Computed values

the Zr-Ag-Al compound ZrAgAl in #157 was studied in HSE06 hybrid DFT, where its density of states N(E) averaged over approximately EF ± 0.4 eV equals 0.331 states/eV per atom.
Li2RhGa in F-43m was studied in DFT-LDA, where its density of states N(E) averaged over approximately EF ± 0.4 eV equals 0.302 states/eV per atom.
Within DFT (PBEsol), a neutral Ta vacancy (site 2 of 3) in TiTa5C3 in R3 (36-atom cell) is found to have a density of states N(E) averaged over approximately EF ± 0.4 eV of 0.541 states/eV per atom.
Within HSE06 hybrid DFT, the point defect V_{Ni}× (next to 8 Al, 2 Ni and 4 Rh) in Rh-Co-Ni-Al compound Rh3CoNi3Al7 in #1 (supercell of 28 atoms) is found to have a density of states N(E) averaged over approximately EF ± 0.4 eV of 0.235 states/eV per atom, a spin polarisation near the Fermi level of 15.39 %, a net magnetic moment of the simulation cell (spin only) of 3.729 μ_B and a max. atomic spin moment ms of 1.560 μ_B.
The point defect v_{V}× in titanium vanadium nitride (Ti3VN4) in #65 (supercell of 32 atoms) was studied in HSE06 hybrid DFT, where its density of states N(E) averaged over approximately EF ± 0.4 eV equals 0.299 states/eV per atom.
The point defect Se_{Ge} in copper germanium sulfide in #44 (1/5 substitution) was studied in DFT (PBEsol) (remark: doubtful: the average over energy may be far from the value at the Fermi level itself, and can even change the other way), where its density of states N(E) averaged over approximately EF ± 0.4 eV equals 0.195 states/eV per atom.
Within r2SCAN meta-GGA, Ga substituting for Al (next to 4 Al, 4 Nb and 4 Ti) in Ti3NbMoAl3 in P4mm (1 in 12) is found to have a density of states N(E) averaged over approximately EF ± 0.4 eV of 0.867 states/eV per atom.
The point defect Sn_{Zr} (next to 2 C and 4 N) in HfZrCN in #99 (1/12 substitution) was studied in r2SCAN+SOC, where its density of states N(E) averaged over approximately EF ± 0.4 eV equals 0.225 states/eV per atom.
Within MVS, the point defect Mg_{Ag}× (next to 6 Ag, 2 Al and 6 Mg) in Mg-Ag-Al compound Mg5Ag6Al in #12 (supercell of 24 atoms) is found to have a density of states N(E) averaged over approximately EF ± 0.4 eV of 0.257 states/eV per atom.
N substituting for O in Zr2O in P-3m1 (1 in 9) was studied in r2SCAN+D3(BJ)-ATM, where its density of states N(E) averaged over approximately EF ± 0.4 eV equals 0.338 states/eV per atom.
A vanadium atom occupying a Cu lattice site (site 1 of 3) in Cu2C3S3 in #2 (1/8 substitution) was studied in r2SCAN meta-GGA, where its density of states N(E) averaged over approximately EF ± 0.4 eV equals 0.214 states/eV per atom, its spin polarisation near the Fermi level equals 19.77 %, its net magnetic moment of the simulation cell (spin only) equals 1.829 μ_B and its max. atomic spin moment ms equals 2.013 μ_B.
the Ba-Rh-Ni compound Ba2RhNi in #160 was studied in DFT-LDA, where its density of states N(E) averaged over approximately EF ± 0.4 eV equals 0.996 states/eV per atom and its max. atomic spin moment ms equals 0.000 μ_B.
Within r2SCAN meta-GGA, the Au-Ni-In compound AuNi3In in #12 is found to have a density of states N(E) averaged over approximately EF ± 0.4 eV of 0.974 states/eV per atom.
Within HSEsol, the point defect Cu_{Au} in Au-Ag compound AuAg3 in #139 (1/8 substitution) is found to have a density of states N(E) averaged over approximately EF ± 0.4 eV of 0.229 states/eV per atom.
Within r2SCAN+SOC, the point defect Sn_{Pd}× in Pd-Ag-Cu-Sn compound PdAgCu4Sn2 in #6 (supercell of 32 atoms) is found to have a density of states N(E) averaged over approximately EF ± 0.4 eV of 0.268 states/eV per atom.
Within OFR2, the point defect V_{Au}× in Zr-Ni-Au-Al compound ZrNiAuAl in #187 (supercell of 32 atoms) is found to have a density of states N(E) averaged over approximately EF ± 0.4 eV of 0.536 states/eV per atom.